1. amorphous InGaZnO4 quenched at 270 K/ps, Zn atom (neighbours O at 1.95, 2.01, 2.04 and 2.47 Å; H at 1.70 Å; nearest metal Zn at 3.01 Å; 1.7 Å from the defect) at an O vacancy holding one H (charge +1; as H on metal; the missing O was bonded to 2 In and 2 Zn; nearest metals Zn at 1.7 Å, Zn at 2.0 Å, In at 2.1 Å, In at 3.0 Å and In at 3.5 Å): r²SCAN ΔSCF (remark: not checked against measurements; a learned potential made the glass; without the cell's charged background, about 0.2 eV higher per unit of positive charge) core-electron binding energy shift ΔCEBE of Zn 2p from the Zn mean in the defect-free film 0.54 eV